First-principles data

Task: estimate the PBEsol ΔSCF on HSE06 geometries result for a Si atom (bonded to 3 Si at 2.30 to 2.41 Å; 0.0 Å from the defect's centre; 1.0 Å into the Si from the interface) at a Si dangling bond (backed by three Si, a centre of the Pb family) (charge -1; 1.0 Å into the Si from the interface) in a stack of SiO2/Si(001) system with nitrogen incorporation (remark: atoms' shifts narrowly missed their lab check; one small model of the interface; the frozen core made Si's shifts 12% too large in test molecules).
Answer: core-level Si 2p binding-energy shift (relative to the mean line inside the Si without the defect) -1.11 eV, initial-state part of the Si 2p shift (relative to the mean line inside the Si without the defect) -1.04 eV and final-state (screening) part of the Si 2p shift (relative to the mean line inside the Si without the defect) -0.07 eV

Q: What does r²SCAN ΔSCF give for Si on Ge's site next to interstitial H in diamond-cubic Ge (space group Fd-3m) (at the measured lattice, charge -1, atom: Si with 1 H at 1.57 Å and 4 Ge at 2.39 to 2.66 Å, part of the defect) (remark: such values missed their lab check; one k-point can split like atoms by about 0.3 eV; the frozen core may make Si's shifts 10 to 20% too large)?
A: The core-level Si 2p binding-energy shift (relative to Si on Ge's site at charge 0) is -0.45 eV, the initial-state part of the Si 2p shift (relative to Si on Ge's site at charge 0) is -0.54 eV and the final-state (screening) part of the Si 2p shift (relative to Si on Ge's site at charge 0) is 0.09 eV.

Q: What does PBEsol ΔSCF on r²SCAN geometries give for a N atom occupying a Si lattice site in zincblende Si0.5Ge0.5 (an ordered alloy, charge +1, atom: Si with 4 Ge at 2.39 to 2.45 Å, 3.8 Å from the defect) (remark: such values missed their lab check; one k-point can split like atoms by about 0.3 eV; the frozen core may make Si's shifts 10 to 20% too large)?
A: The core-level Si 2p binding-energy shift (relative to the perfect crystal) is 0.26 eV.

Task: estimate the r²SCAN ΔSCF on HSE06 geometries result for a Si atom (bonded to 4 Si at 2.35 to 2.36 Å; 8.6 Å into the Si from the interface) in a stack of Si(001) with an overlayer of HfSiO4 (remark: atoms' shifts narrowly missed their lab check; one small model of the interface; the frozen core made Si's shifts 12% too large in test molecules).
Answer: core-level Si 2p binding-energy shift (relative to the mean line inside the Si) -0.01 eV

Q: What does r²SCAN ΔSCF on HSE06 geometries give for a Si atom (bonded to 4 Si at 2.34 to 2.47 Å; 1.3 Å into the Si from the interface) in a stack of Si(001) with an overlayer of Si3N4 (remark: atoms' shifts narrowly missed their lab check; one small model of the interface; the frozen core made Si's shifts 12% too large in test molecules)?
A: The core-level Si 2p binding-energy shift (relative to the mean line inside the Si) is -0.04 eV.

Q: What does HSE06 ΔSCF give for a Si atom (bonded to 2 O at 1.67 to 2.00 Å and 1 Si at 2.58 Å; 3.3 Å from the defect's centre; 2.6 Å into the amorphous SiO2 from the interface) at interstitial Hf (charge -2; 1.1 Å into the amorphous SiO2 from the interface) in a stack of monoclinic HfO2(001) on amorphous SiO2 (remark: atoms' shifts narrowly missed their lab check; one small model of the interface; includes a wider rearrangement of the stack; atoms move off their sites; the frozen core made Si's shifts 12% too large in test molecules)?
A: The core-level Si 2p binding-energy shift (relative to the mean line inside the amorphous SiO2 without the defect) is -4.84 eV.

Q: What does r²SCAN ΔSCF give for Te on Si's site next to interstitial O in diamond cubic Si (space group Fd-3m) (charge +2, atom: Si with 1 O at 1.60 Å, 2 Si at 2.31 Å and 1 Te at 2.62 Å, 1.6 Å from the defect) (remark: such values missed their lab check; one k-point can split like atoms by about 0.3 eV; the frozen core may make Si's shifts 10 to 20% too large)?
A: The core-level Si 2p binding-energy shift (relative to the perfect crystal) is 1.92 eV, the initial-state part of the Si 2p shift (relative to the perfect crystal) is 1.64 eV and the final-state (screening) part of the Si 2p shift (relative to the perfect crystal) is 0.28 eV.

Task: estimate the PBEsol ΔSCF on r²SCAN geometries result for a C-on-Si antisite in 4H-carborundum (4H polytype, charge 0, on the Si site with 4 C at 1.88 to 1.89 Å, atom: Si with 4 C at 1.88 Å, 5.1 Å from the defect) (remark: such values missed their lab check; the frozen core may make Si's shifts 10 to 20% too large).
Answer: core-level Si 2p binding-energy shift (relative to the same site in the perfect crystal) -0.05 eV and core-level Si 2p binding-energy shift (relative to the mean over Si's sites in the perfect crystal) -0.07 eV

Q: What does PBEsol ΔSCF on r²SCAN geometries give for the Si-Ge pair (Si_{Al}–Ge_{Al}) in corundum (aluminium oxide) (charge -2, atom: Si with 3 O at 1.63 Å and 1 Ge at 2.21 Å, part of the defect) (remark: such values missed their lab check; the frozen core may make Si's shifts 10 to 20% too large)?
A: The core-level Si 2p binding-energy shift (relative to Si on Al's site at charge +1) is -3.21 eV.

Task: estimate the PBEsol ΔSCF on HSE06 geometries result for a Si atom (bonded to 1 H at 1.47 Å and 3 Si at 2.36 to 2.44 Å; 1.0 Å into the Si from the interface) in a stack of Si(001) with an overlayer of Si2N2O (remark: atoms' shifts narrowly missed their lab check; one small model of the interface; the frozen core made Si's shifts 12% too large in test molecules).
Answer: core-level Si 2p binding-energy shift (relative to the mean line inside the Si) 0.13 eV, initial-state part of the Si 2p shift (relative to the mean line inside the Si) -0.04 eV and final-state (screening) part of the Si 2p shift (relative to the mean line inside the Si) 0.17 eV

Task: estimate the PBEsol ΔSCF on HSE06 geometries result for a Si atom (bonded to 4 O at 1.56 to 1.69 Å; 4.6 Å into the amorphous Al2SiO5 from the interface at the N face (000-1) of GaN) in a stack of (0001) GaN capped with Al2SiO5 (remark: atoms' shifts narrowly missed their lab check; one small model of the interface; the frozen core made Si's shifts 12% too large in test molecules).
Answer: core-level Si 2p binding-energy shift (relative to the mean line inside the amorphous Al2SiO5) 0.10 eV, initial-state part of the Si 2p shift (relative to the mean line inside the amorphous Al2SiO5) 0.04 eV and final-state (screening) part of the Si 2p shift (relative to the mean line inside the amorphous Al2SiO5) 0.06 eV

Q: What does r²SCAN ΔSCF on HSE06 geometries give for a Si atom (bonded to 4 O at 1.59 to 1.64 Å; 3.5 Å from the defect's centre; 0.6 Å into the amorphous SiO2 from the interface) at interstitial H (charge +1; 0.4 Å into the orthorhombic Hf0.5Zr0.5O2 from the interface) in a stack of o-phase Hf0.5Zr0.5O2(100) on an amorphous SiO2 layer (remark: atoms' shifts narrowly missed their lab check; one small model of the interface; the alloy is an ordered stand-in; the frozen core made Si's shifts 12% too large in test molecules)?
A: The core-level Si 2p binding-energy shift (relative to the mean line inside the amorphous SiO2 without the defect) is -0.46 eV.

Q: What does r²SCAN ΔSCF on HSE06 geometries give for a Si atom (bonded to 3 O at 1.63 to 1.64 Å and 1 N at 1.70 Å; bonded to the added N; 5.7 Å into the amorphous SiO2 from the interface) at an O vacancy with added NH (charge 0; 6.3 Å into the amorphous SiO2 from the interface) in a stack of model 2 of the amorphous SiO2/amorphous InGaZnO4 heterostructure (remark: atoms' shifts narrowly missed their lab check; one small model of the interface; the frozen core made Si's shifts 12% too large in test molecules)?
A: The core-level Si 2p binding-energy shift (relative to the mean line inside the amorphous SiO2 without the defect) is -0.15 eV.

Task: estimate the PBEsol ΔSCF on HSE06 geometries result for a Si atom (bonded to 4 O at 1.60 to 1.62 Å; 6.0 Å into the amorphous SiO2 from the interface) in a stack of SiO2 on fully relaxed (001) Si0.25Ge0.75 (remark: atoms' shifts narrowly missed their lab check; one small model of the interface; the alloy is an ordered stand-in; the frozen core made Si's shifts 12% too large in test molecules; includes this model's interface dipole).
Answer: core-level Si 2p binding-energy shift (relative to the mean line inside the Si0.25Ge0.75) 3.81 eV, initial-state part of the Si 2p shift (relative to the mean line inside the Si0.25Ge0.75) 1.29 eV and final-state (screening) part of the Si 2p shift (relative to the mean line inside the Si0.25Ge0.75) 2.52 eV

Task: estimate the PBEsol ΔSCF on HSE06 geometries result for a Si atom (bonded to 2 O at 1.62 to 1.66 Å and 2 Si at 2.38 to 2.50 Å; 0.5 Å into the Si from the interface) in a stack of Si(001) with an overlayer of Si4O5N2 (remark: atoms' shifts narrowly missed their lab check; one small model of the interface; the frozen core made Si's shifts 12% too large in test molecules).
Answer: core-level Si 2p binding-energy shift (relative to the mean line inside the Si) 1.97 eV, initial-state part of the Si 2p shift (relative to the mean line inside the Si) 1.40 eV and final-state (screening) part of the Si 2p shift (relative to the mean line inside the Si) 0.57 eV

Q: What does HSE06 ΔSCF give for a Si atom (bonded to 4 C at 1.78 to 1.94 Å; 1.8 Å from the defect's centre; 1.3 Å into the 4H-SiC from the interface at the C face (000-1) of 4H-SiC) at a C dangling bond (backed by three Si) (charge -1; 0.8 Å into the 4H-SiC from the interface at the C face (000-1) of 4H-SiC) in a stack of SiO2/4H-SiC stack with (0001) and (000-1) interfaces (model 2) (remark: atoms' shifts narrowly missed their lab check; one small model of the interface; the frozen core made Si's shifts 12% too large in test molecules)?
A: The core-level Si 2p binding-energy shift (relative to the mean line inside the 4H-SiC without the defect) is -1.02 eV.